Calculated properties

* zinc-blende InAs (F-43m), Mg on In's site, charge -1, no free-carrier scattering: PBEsol (partly with r2SCAN force constants) + T-matrix and Boltzmann transport (remark: the same calculation in r2SCAN missed its lab check on dopants that give free carriers; the defect's scattering is probably a little low; the change in the bonds probably reaches beyond the atoms calculated; the host's gap nearly or wholly closes in this functional) lattice thermal conductivity at 300 K for a defect concentration of 1 × 10¹⁷ cm⁻³ 20.8 W/(m·K), k$_L$ (300 K, defect conc. 1e18 cm⁻³) 20.7 W/(m·K), lattice heat conductivity for 1 × 10¹⁹ defects per cubic centimeter at 300 K 19.7 W/(m·K), lattice heat conductivity for 1 × 10²⁰ defects per cubic centimetre at 300 K 14.8 W/(m·K), 300 K lattice thermal conductivity at a defect density of 1E21 cm-3 7.17 W/(m·K)
* InP, F$_{P}$, +2 charge state, F displaced from the lattice site on relaxation, without phonon–carrier scattering: r2SCAN + T-matrix and Boltzmann transport (remark: this method missed its lab check on dopants that give free carriers; the defect's scattering is probably a little low; rough, as it's largely extrapolated to long waves; rough, as a distortion around the defect is nearly unstable) 300 K lattice thermal conductivity at a defect density of 1E21 cm-3 4.58 W/(m·K)
* AlN, H$_{i}$, charge state +1, free-carrier scattering neglected, defect concentration 1 × 10²⁰ cm⁻³, directionally averaged: HSE06 (partly with r2SCAN force constants) + T-matrix and Boltzmann transport (remark: the same calculation in r2SCAN missed its lab check on dopants that give free carriers; the defect's scattering is probably a little low; rough, as an atom is too loosely held to be harmonic) lattice thermal conductivity at 300 K with defect scattering from force-constant changes only (defect mass neglected) 134 W/(m·K)
* monoclinic Ga$_2$O$_3$, As$_{Ga}$, direction-averaged, octahedral Ga position, defect charge +2, N$_{defect}$ = 1 x 10^20 cm^-3, carrier scattering of phonons omitted: HSE06 (partly with r2SCAN force constants) + T-matrix and Boltzmann transport (remark: the same calculation in r2SCAN missed its lab check on dopants that give free carriers; the defect's scattering is probably a little low) κ$_L$ (300 K, boundary MFP 20 nm) 5.22 W/(m·K), κ$_L$ (300 K, boundary MFP 100 nm) 8.28 W/(m·K), κ$_L$ (300 K, boundary MFP 1000 nm) 12.4 W/(m·K)